According to mBJ, TaAu3Te4 (P-43m, cubic) (with the lattice vectors of Ag3TaTe4) has a calculated E_g^dir of 1.571 eV. According to HSE06, ScInN2 (R-3m) (at 15 GPa) has a calculated E_g^dir of 4.279 eV.